{"formula": "TiSiO4", "sg": "P2", "case": "at 5 GPa", "xc": "r²SCAN", "remark": "doubtful", "directionally averaged hole effective mass (harmonic mean) [m0]": 3.046}
{"formula": "BiSbO4", "sg": "P-4m2", "case": "under an applied pressure of 8 GPa", "xc": "TPSS", "remark": "doubtful", "near-Fermi-level density of states (DOS, window half-width ≈ 0.2 eV) [states/eV per atom]": 0.166}
{"formula": "Ti2Pt3SSe9", "sg": "P3m1", "xc": "rVV10", "remark": "doubtful", "near-Fermi-level density of states (DOS, window half-width ≈ 0.4 eV) [states/eV per atom]": 0.328}
{"formula": "VRuSi", "sg": "F-43m", "xc": "GGA-PBE", "wavenumber of the lowest-lying optical phonon at the Brillouin zone centre (negative if imaginary) [cm^-1]": 199.5}